Calculated properties

## beta-Sn in No. 141, -0.5% uniaxial deformation along [001]
PBEsol results
density of states within about 0.2 eV of the Fermi level: 0.467 states/eV per atom
mean Fermi velocity: 12.87 10⁵ m/s
energy relative to the unstrained cell: 0.140 meV/atom
uniaxial stress, positive in tension: -0.400 GPa